DFT results

PBE gives AlPtW6 in Pm-3 (biaxially strained by +1.5% in the (001) plane, cell otherwise fixed) an electronic DOS in a window of about ±0.2 eV centered on the Fermi energy of 0.450 states/eV per atom, a strain energy E_s of 14.54 meV/atom and a mean in-plane normal stress in the tension-positive convention of 9.583 GPa. LAK gives IrTi2HfSi4 in Pm an electronic DOS in a window of about ±0.2 eV centered on the Fermi energy of 0.437 states/eV per atom. PBEsol gives Cr3Si-type PtMo3 (remark: doubtful) an electronic DOS in a window of about ±0.2 eV centered on the Fermi energy of 0.907 states/eV per atom. PBE predicts that CuCs2F4 in I4/mmm has an electronic DOS in a window of about ±0.2 eV centered on the Fermi energy of 0.146 states/eV per atom, a spin polarization P close to the Fermi level of -98.85 % and a highest spin magnetic moment among all atomic sites of 0.710 μ_B.